AlTaO4 (space group I41md, #109), temperature: 300, grain: 20 / Boltzmann equation in PET-MAD, on a structure that the potential relaxed and DFT didn't / relative coherence contribution to the lattice thermal conductivity at room temperature (BTE, machine-learned potential): 5 % / relative contribution of four-phonon processes to the scattering of heat-carrying modes at room temperature, from the Boltzmann transport equation with a machine-learned potential: 5 % / phonon MFP at 50% of cumulative κ_L at room temperature from the Boltzmann transport equation with an MLIP: 45.0 nm / κ_l,avg (grain size 20 nm, 300 K, MLIP-BTE): 4.74 W/(m·K)
Ba3LaCu8P15 (space group C2/c, #15), temperature: 300 / Boltzmann equation in PET-MAD, on a structure that the potential relaxed and DFT didn't / relative coherence contribution to the lattice thermal conductivity at room temperature (BTE, machine-learned potential): 12 % / relative contribution of four-phonon processes to the scattering of heat-carrying modes at room temperature, from the Boltzmann transport equation with a machine-learned potential: 10 % / phonon MFP at 50% of cumulative κ_L at room temperature from the Boltzmann transport equation with an MLIP: 55.3 nm
RhAsS (space group Pmn21), temperature: 300 / Boltzmann equation in PET-MAD, on a structure that the potential relaxed and DFT didn't / relative coherence contribution to the lattice thermal conductivity at room temperature (BTE, machine-learned potential): 0.0 % / relative contribution of four-phonon processes to the scattering of heat-carrying modes at room temperature, from the Boltzmann transport equation with a machine-learned potential: 3 % / phonon MFP at 50% of cumulative κ_L at room temperature from the Boltzmann transport equation with an MLIP: 120.5 nm
LaSbS3 (space group Pna21, #33), temperature: 300 / Boltzmann equation in PET-MAD, on a structure that the potential relaxed and DFT didn't / relative coherence contribution to the lattice thermal conductivity at room temperature (BTE, machine-learned potential): 14 % / relative contribution of four-phonon processes to the scattering of heat-carrying modes at room temperature, from the Boltzmann transport equation with a machine-learned potential: 6 % / phonon MFP at 50% of cumulative κ_L at room temperature from the Boltzmann transport equation with an MLIP: 16.7 nm
Th2O3S (space group P4/nmm), temperature: 300 / Boltzmann equation in PET-MAD, on a structure that the potential relaxed and DFT didn't / relative coherence contribution to the lattice thermal conductivity at room temperature (BTE, machine-learned potential): 5 % / relative contribution of four-phonon processes to the scattering of heat-carrying modes at room temperature, from the Boltzmann transport equation with a machine-learned potential: 3 % / phonon MFP at 50% of cumulative κ_L at room temperature from the Boltzmann transport equation with an MLIP: 20.3 nm
CuGa2SiP3S (space group Pmn21), temperature: 300 / Boltzmann equation in PET-MAD, on a structure that the potential relaxed and DFT didn't / relative coherence contribution to the lattice thermal conductivity at room temperature (BTE, machine-learned potential): 1 % / relative contribution of four-phonon processes to the scattering of heat-carrying modes at room temperature, from the Boltzmann transport equation with a machine-learned potential: 6 % / phonon MFP at 50% of cumulative κ_L at room temperature from the Boltzmann transport equation with an MLIP: 167.6 nm
BaI2 (space group Fm-3m, #225), temperature: 300 / Boltzmann equation in PET-MAD, on a structure that the potential relaxed and DFT didn't / relative coherence contribution to the lattice thermal conductivity at room temperature (BTE, machine-learned potential): 11 % / relative contribution of four-phonon processes to the scattering of heat-carrying modes at room temperature, from the Boltzmann transport equation with a machine-learned potential: 15 % / phonon MFP at 50% of cumulative κ_L at room temperature from the Boltzmann transport equation with an MLIP: 8.2 nm
NaCuO2 (space group Cmcm, #63), temperature: 300 / Boltzmann equation in PET-OMAD, on a structure that the potential relaxed and DFT didn't / relative coherence contribution to the lattice thermal conductivity at room temperature (BTE, machine-learned potential): 7 % / relative contribution of four-phonon processes to the scattering of heat-carrying modes at room temperature, from the Boltzmann transport equation with a machine-learned potential: 19 % / phonon MFP at 50% of cumulative κ_L at room temperature from the Boltzmann transport equation with an MLIP: 6.7 nm